Simulation summary

We ran HSE06 on BiBa4S2 (space group #63) and found that its theoretical minimum direct band gap is 0.33 eV. When HfMnF6 (space group #148) is calculated with HSE06, the theoretical minimum direct band gap is 6.30 eV and the theoretical electronic band gap E_g with SOC included is 6.23 eV.